Computed values

r²SCAN run on monoclinic Cu-Au-Al compound Cu4AuAl (C2/m, no. 12) finished: absorption of a small sphere in water (400 to 700 nm) = 26 μm²/μm³, absorption of a small sphere in water (700 to 1350 nm) = 1.6 μm²/μm³
r²SCAN+rVV10 run on Rb14Ba2O9 (P-3) finished: electron mass (in the ab plane) = 0.42 m_e, electron mass (along c) = 0.43 m_e
r²SCAN run on tetragonal Ba-Pt-In-Bi compound Ba2Pt4In3Bi (P-4m2, no. 115) finished: states at Fermi level with spin-orbit coupling = 0.40 per eV per atom
r²SCAN run on cubic copper magnesium telluride Cu3MgTe4 (P-43m, no. 215) finished: colour CIELAB (L*) = 57, colour CIELAB (a*) = 41, colour CIELAB (b*) = 38, colour CIELAB (C*) = 56